{"formula": "AlYCa2", "sg": "P4mm", "xc": "DFT-r2SCAN", "interband ε_2 at 0.5 eV": 74, "interband ε_2 at 0.75 eV": 48, "interband ε_2 at 1 eV": 45, "interband ε_2 at 1.25 eV": 25, "interband ε_2 at 1.5 eV": 18, "interband ε_2 at 2 eV": 11}
{"formula": "Cr3Mo2V4", "sg": "P-3m1", "xc": "DFT-r2SCAN", "average V Bader charge [e]": 0.54, "average Mo Bader charge [e]": -0.85, "average Cr Bader charge [e]": -0.16}
{"formula": "Mn2TiS6", "sg": "P-3m1", "xc": "DFT-HSE06", "calculated band gap E_g [eV]": 0.46}
{"formula": "PtSrAs", "sg": "I41md", "xc": "DFT-r2SCAN", "per-atom electron population of the occupied Pt(5d) states": 9.2, "band center ε_5d − E_F of occupied Pt states [eV]": -3.18, "per-atom electron population of the occupied As(4s) states": 1.7, "band center ε_4s − E_F of occupied As states [eV]": -11.32, "per-atom electron population of the occupied As(4p) states": 4.1, "band center ε_4p − E_F of occupied As states [eV]": -3.24}
{"formula": "Zn2Pd4Ba3", "sg": "C2/m", "xc": "DFT-r2SCAN", "average volume of barium atoms by Bader partitioning [Å^3]": 28.4, "average volume of palladium atoms by Bader partitioning [Å^3]": 25.5, "average volume of zinc atoms by Bader partitioning [Å^3]": 19.8}
{"formula": "Eu2Os2Si2B", "sg": "C2/m", "xc": "DFT-r2SCAN", "average volume per atom [Å³/atom]": 18.8}
{"formula": "TaCoTe2", "sg": "P3m1", "xc": "r2SCAN+rVV10", "cobalt electric field gradient (V_zz) [×10²¹ V/m²]": -0.65, "cobalt electric field gradient (EFG) asymmetry parameter": 0.00, "magnitude of e²qQ/h at the Co site [MHz]": 6.58, "frequency of the uppermost Co NQR line [MHz]": 1.41, "tantalum electric field gradient (V_zz) [×10²¹ V/m²]": 10.5, "tantalum electric field gradient (EFG) asymmetry parameter": 0.00}
{"formula": "CuAs2Cl", "sg": "R3m", "xc": "r2SCAN+rVV10", "conduction-band effective mass [m_e]": 0.41}
{"formula": "RhPdO4", "sg": "Fdd2", "xc": "DFT-r2SCAN", "per-atom electron population of the occupied Pd(4d) states": 7.9, "band center ε_4d − E_F of occupied Pd states [eV]": -4.44, "per-atom electron population of the occupied Rh(4d) states": 6.9, "band center ε_4d − E_F of occupied Rh states [eV]": -3.63, "per-atom electron population of the occupied O(2p) states": 4.8, "band center ε_2p − E_F of occupied O states [eV]": -4.23}
{"formula": "Hg2LiI", "sg": "Cmcm", "xc": "r2SCAN+rVV10", "DOS at E_F with SOC [per eV per atom]": 0.10}
{"formula": "ZnInCl3", "sg": "P1", "xc": "r2SCAN+rVV10 shifted to the HSE06 gap", "energy at which direct absorption first reaches 1 per micrometre [eV]": 3.99, "calculated excess of the optical onset over the energy gap [eV]": 0.05, "energy at which direct absorption first reaches 10 per micrometre [eV]": 4.31, "α at 589 nm (direct transitions only) [per μm]": 0.00, "limiting efficiency of a 0.5-micrometre-thick solar cell based on the direct absorption spectrum [%]": 0.0}
{"formula": "La7Co2Bi3", "sg": "Cmmm", "xc": "r2SCAN+rVV10", "spontaneous magnetization [T]": 0.027, "spin polarization P at the Fermi energy [%]": -1}
{"formula": "Al2ZrSc2", "sg": "Cmcm", "xc": "DFT-r2SCAN", "g(E_F) [per eV per atom]": 0.27}
{"formula": "Sn4PdRuCa2", "sg": "Amm2", "xc": "DFT-r2SCAN", "bulk modulus K [GPa]": 72}
{"formula": "LiSb3O8", "sg": "P21/c", "xc": "DFT-r2SCAN", "elastic stiffness C11 [GPa]": 258, "elastic stiffness C12 [GPa]": 120, "elastic stiffness C13 [GPa]": 92.6, "elastic stiffness C22 [GPa]": 206, "elastic stiffness C23 [GPa]": 95.4, "elastic stiffness C33 [GPa]": 305}
{"formula": "Pb3Zn3WO14P2", "sg": "P321", "xc": "DFT-HSE06", "calculated min. direct gap [eV]": 4.57, "calculated fundamental gap including spin–orbit effects [eV]": 4.36, "calculated E_g^dir (with SOC) [eV]": 4.44}
{"formula": "VP2S6", "sg": "P1", "xc": "r2SCAN+rVV10", "bulk modulus divided by modulus of rigidity": 1.48, "longitudinal sound velocity v_L [km s⁻¹]": 4.28, "transverse elastic wave velocity v_t [km s⁻¹]": 2.55, "average sound speed v_avg [km s⁻¹]": 2.82, "Debye temperature θ_D [K]": 304, "minimal lattice thermal conductivity (k_min) [W/mK]": 0.68}
{"formula": "PdRb4P2S8", "sg": "P-1", "xc": "r2SCAN+rVV10", "per-atom electron population of the occupied Rb(4p) states": 6.0, "centre of gravity of the occupied Rb 4p states with respect to the top of the valence band [eV]": -10.27, "per-atom electron population of the occupied Pd(4d) states": 8.9, "centre of gravity of the occupied Pd 4d states with respect to the top of the valence band [eV]": -2.24, "per-atom electron population of the occupied P(3p) states": 2.8, "per-atom electron population of the occupied S(3p) states": 4.7}
{"formula": "PtSe4", "sg": "P21/c", "xc": "r2SCAN+rVV10", "small-sphere absorption in water over the 400–700 nm range [μm²/μm³]": 11, "small-sphere absorption in water over the 700–1350 nm range [μm²/μm³]": 3.2}
{"formula": "La4BiTeSe2", "sg": "P2/m", "xc": "r2SCAN+rVV10", "bismuth electric field gradient (V_zz) [×10²¹ V/m²]": 1.93, "bismuth electric field gradient (EFG) asymmetry parameter": 0.21, "magnitude of e²qQ/h at the Bi site [MHz]": 19.7, "frequency of the uppermost Bi NQR line [MHz]": 3.27, "tellurium electric field gradient (V_zz) [×10²¹ V/m²]": 2.59, "tellurium electric field gradient (EFG) asymmetry parameter": 0.83}
{"formula": "Al3Fe2Ba", "sg": "Cmcm", "xc": "DFT-r2SCAN", "maximum local spin magnetic moment μ_spin within a sphere [μ_B]": 2.59, "total energy of the lowest non-AM ordering minus that of the lowest AM ordering [meV per magnetic atom]": -351}
{"formula": "Co3W", "sg": "P-6m2", "xc": "DFT-r2SCAN", "tungsten electric field gradient (V_zz) [×10²¹ V/m²]": 11.5, "tungsten electric field gradient (EFG) asymmetry parameter": 0.00}
{"formula": "ordered Hf0.5Ti2.5C2", "sg": "C2/m", "xc": "DFT-r2SCAN", "shear elastic modulus [GPa]": 115, "E [GPa]": 285, "negative ratio of transverse to axial strain": 0.24, "density ρ [g/cm3]": 6.10, "B [GPa]": 179, "universal anisotropy": 0.34}
{"formula": "eta-Fe3Mo3N", "sg": "Fd-3m", "xc": "r2SCAN + SOC", "spin magnetisation [T]": 1.14}
{"formula": "Rh9CoMg2", "sg": "P4/mmm", "xc": "DFT-r2SCAN", "ρλ along the worst axis [×10⁻¹⁶ Ω m²]": 19.1}
{"formula": "Co2MgAgF8", "sg": "Amm2", "xc": "r2SCAN+U", "bulk modulus divided by modulus of rigidity": 4.44, "longitudinal sound velocity v_L [km s⁻¹]": 5.50, "transverse elastic wave velocity v_t [km s⁻¹]": 2.29, "average sound speed v_avg [km s⁻¹]": 2.59, "Debye temperature θ_D [K]": 335, "minimal lattice thermal conductivity (k_min) [W/mK]": 1.1}
{"formula": "Pd3PtSb", "sg": "C2/m", "xc": "DFT-r2SCAN", "optical reflectivity R at 450 nm [%]": 51, "optical reflectivity R at 550 nm [%]": 55, "optical reflectivity R at 633 nm [%]": 58, "optical reflectivity R at 650 nm [%]": 60}
{"formula": "In6La5Ca", "sg": "Cmmm", "xc": "DFT-r2SCAN", "elastic stiffness C11 [GPa]": 93.0, "elastic stiffness C12 [GPa]": 9.7, "elastic stiffness C13 [GPa]": 43.8, "elastic stiffness C22 [GPa]": 95.3, "elastic stiffness C23 [GPa]": 41.7, "elastic stiffness C33 [GPa]": 60.9}
{"formula": "Ti3CuLa2Ca2O12", "sg": "P4/mmm", "xc": "r2SCAN shifted to the HSE06 gap", "calculated excess of the optical onset over the energy gap [eV]": 1.04, "energy at which direct absorption first reaches 10 per micrometre [eV]": 3.14, "α at 589 nm (direct transitions only) [per μm]": 0.00, "limiting efficiency of a 0.5-micrometre-thick solar cell based on the direct absorption spectrum [%]": 3.0}
{"formula": "Ga2AgY3", "sg": "P4/mmm", "xc": "DFT-r2SCAN", "per-atom electron population of the occupied Ga(4p) states": 2.3, "band center ε_4p − E_F of occupied Ga states [eV]": -2.00}
{"formula": "RbAgNpBr6", "sg": "P-31c", "xc": "DFT-HSE06", "calculated band gap E_g [eV]": 2.37}
{"formula": "Na5SbO5", "sg": "C2/c", "xc": "r2SCAN + SOC", "valence-band spin-splitting energy [meV]": 0.00, "valence-band spin-splitting coefficient α [eV Å]": 0.00, "spin splitting Δ_CB [meV]": 0.00, "spin-splitting strength α in the conduction band [eV Å]": 0.00}